DFT results

(NH4)2Se4 [C2] / r2SCAN+rVV10 / net moment 0.00 μB per atom
Mn2O4Sr [P2_1/m] / r2SCAN+rVV10 / largest atomic moment 3.16 μB / magnetisation 0.00 T / lead of parallel spins over the best other order -90 meV per magnetic atom